Computed values

Q: What does r2SCAN+rVV10 give for Zn₃LaP₃ [R3m, rhombohedral]?
A: The enthalpy of formation is -0.74 eV/atom.

Q: What does PBE give for zircon-type VLuO₄?
A: The enthalpy of formation is -2.98 eV/atom.

Q: What does r²SCAN give for Lu₈Te [P6̄2m, hexagonal]?
A: The enthalpy of formation is -0.31 eV/atom.

Q: What does r²SCAN give for Au6IBr3 [Cmcm]?
A: The enthalpy of formation is -0.08 eV/atom.